Within DFT-r2SCAN, Sn substituting for Si (site 2 of 2) in B3Si (Imma) (1 in 8) is found to have a ΔE_sub of 1.06 eV.
A bismuth substitutional on tellurium (Bi(Te)) (site 2 of 7) in Cd₂Hg₂Te₇Zn₃ (Cm) (1 in every 21 substituted) was studied in DFT-r2SCAN (remark: doubtful: the moment doesn't fit the electron count, so bands are partly filled on this k-mesh), where its calculated width of the largest electronic gap close to EF equals 0.226 eV and its calculated energy gap between occupied and unoccupied states equals 0.000 eV.
A neutral missing bromine atom (v(Br)) (site 2 of 3) in ordered K₀.₄Li₀.₆Br (C2/m) (calculated in a cell of 30 atoms) was studied in DD-RSH-CAM, where its calculated width of the largest electronic gap close to EF equals 4.312 eV, its calculated energy gap between occupied and unoccupied states equals 2.259 eV, its total magnetization of the cell equals 1 Bohr magnetons and its largest atomic spin magnetic moment equals 0.019 Bohr magnetons.
Within r2SCAN+D3(BJ), HfSe₂Te₄TiZr (Cm) is found to have an average distance between Te and its 3 nearest neighbours of 2.856 Å and an average distance between Se and its 3 nearest neighbours of 2.624 Å.